DFT results

When the band of the Mo-O stretch of O bonded to Mo (mixed with the Si-O stretch of O bonded to Mo and Si; the higher in wavenumber of 2 such; one mode per cell) at the reacting site after the step O-MoOCl3* + H → O-MoOCl2* + HCl (earlier: MoOCl4 binds at O-H and loses Cl as HCl) on low-cristobalite SiO₂(101) (single-silanol coverage: 4.9 nm⁻²) (1.6 nm² cell) is calculated with r2SCAN+rVV10 (remark: not checked against measurements; the product may have lower forms), the IR intensity per cell with the field normal to the surface is 110 km/mol.